LaPtAgSn2 [P4/nmm] | r2SCAN meta-GGA | real part of the relative permittivity at 633 nm 2.2 | ε″(633 nm) 16
LaZrP2 [R-3m] | r2SCAN meta-GGA | volume 22 Å³/atom
CuAu6In [P4/mmm] | r2SCAN meta-GGA | In 5p electron count per atom (filled states) 2.4 | occupied In 5p band centre relative to EF -4.42 eV
Sc2Zn2Al [P4/mbm] | r2SCAN meta-GGA | shear elastic modulus 38.5 GPa | Young's modulus 100 GPa | Poisson's ratio σ 0.30 | mass density 4.47 g cm⁻³ | incompressibility K 83.2 GPa | universal elastic anisotropy index 7.3
Y3Mg3Rh2Cu [P-62m] | r2SCAN meta-GGA | formation enthalpy -0.5 eV atom⁻¹
WNi5Zn4 [P4/mmm] | r2SCAN meta-GGA | average Bader charge of W 0.50 e | average Bader charge of Ni -0.28 e | average Bader charge of Zn 0.22 e
KCuCoBr5 [C2/c] | r2SCAN+U+rVV10 | CBM effective mass 7.50 m₀
CoAlSi [P21/m] | r2SCAN meta-GGA | Al quadrupolar coupling magnitude 10.9 MHz | highest NQR transition frequency for Al 2.92 MHz | EFG Vzz (Si) -4.51 ×10²¹ V/m² | electric field gradient asymmetry η at the silicon nucleus 0.88
ordered Ba0.75Sr0.25S [Cmmm] | r2SCAN+rVV10 | hole effective mass along the a axis 0.85 m₀ | m*h,∥c 0.86 m₀ | hole effective mass along the b axis 0.96 m₀
Sc3NiPd2Al3 [P-62m] | r2SCAN meta-GGA | reflectance at 450 nm 55 % | reflectance at 550 nm 52 % | reflectance at 633 nm 54 % | reflectance at 650 nm 54 %
LaTc3O12 [R3c] | r2SCAN meta-GGA | hole eff. mass (ab plane) 19 m₀
BaRu4Sb12 [Im-3] | r2SCAN meta-GGA | reflectance at 450 nm 55 % | reflectance at 550 nm 51 % | reflectance at 633 nm 48 % | reflectance at 650 nm 48 %
KScP2S6 [Fdd2] | r2SCAN + spin-orbit coupling | magnitude of the valence-band spin splitting 6 meV | conduction-band spin splitting 5 meV
RbTlPu2Cl8 [P2/m] | r2SCAN+rVV10 | formation enthalpy -2.2 eV atom⁻¹
Fe5Sn [C2/m] | r2SCAN meta-GGA | magnetization M 2.2 μB/atom
NiMoO(PO4)2 [Pnma] | HSE06 hybrid DFT | largest absolute integrated magnetization in any Ni atomic sphere 1.71 μB
RbLaMo2O8 [P4/nnc] | r2SCAN meta-GGA | elastic stiffness C11 69.5 GPa | elastic stiffness C12 18.3 GPa | elastic stiffness C13 36.7 GPa | elastic stiffness C33 90.0 GPa | elastic stiffness C44 36.4 GPa | elastic stiffness C66 23.3 GPa
Mg2Fe12P7 [Pm] | r2SCAN meta-GGA | formation enthalpy -0.4 eV atom⁻¹
BaFe2C2 [I4/mmm] | r2SCAN meta-GGA | formation enthalpy 0.1 eV atom⁻¹
BeCdSi2P4 [I-4] | r2SCAN meta-GGA | electron effective mass for density of states calculations 1.2 m₀ | conduction band effective density of states Nc at 300 K 3.2e+19 per cm³ | spacing of the two lowest CBs 0.13 eV | hole eff. mass 0.47 m₀ | mdh* 1.2 m₀ | effective density of states in the valence band at 300 K 3.4e+19 per cm³
CoIrZnGe [F-43m] | r2SCAN meta-GGA | orbital-resolved DOS at EF for Co 3d (eV⁻¹ per Co atom) 0.37 | orbital-resolved DOS at EF for Ir 5d (eV⁻¹ per Ir atom) 0.31 | orbital-resolved DOS at EF for Zn 3d (eV⁻¹ per Zn atom) 0.014 | orbital-resolved DOS at EF for Ge 4s (eV⁻¹ per Ge atom) 0.057 | orbital-resolved DOS at EF for Ge 4p (eV⁻¹ per Ge atom) 0.19
BaSr2CaIn4 [R-3m] | r2SCAN meta-GGA | volume 34 Å³/atom
MgMoNi14 [P4/mmm] | r2SCAN meta-GGA | Ni–Ni nearest-neighbor distance 2.45 Å | minimum magnesium–nickel bond distance d_min 2.50 Å | minimum molybdenum–nickel bond distance d_min 2.50 Å
SrAl2Ge2 [Pnma] | r2SCAN meta-GGA | average Bader charge of Sr 1.43 e | average Bader charge of Al 1.70 e | average Bader charge of Ge -2.42 e